Calculated properties

Q: What does HSE06 give for Al$_2$Ga$_3$N$_3$As$_2$ in C2, #5 ((001) plane strained biaxially by +1.5%)?
A: The calculated min. direct gap is 1.972 eV, the E$_{strained}$ − E$_{unstrained}$ is 4.297 meV per atom and the average in-plane stress (σ$_{xx}$ + σ$_{yy}$)/2 (tensile > 0) is 3.335 GPa.

Task: estimate the HSE06 result for Rb$_5$AuO$_2$Se in P4/mmm, #123.
Answer: calculated min. direct gap 2.537 eV

Q: What does PBE0@PBE give for AlB$_5$N$_6$ in P3m1, #156?
A: The calculated min. direct gap is 7.059 eV.

Task: estimate the evGW@r2SCAN result for Ge$_4$Sn$_2$S$_3$Te$_3$ in P3m1, #156.
Answer: calculated min. direct gap 0.694 eV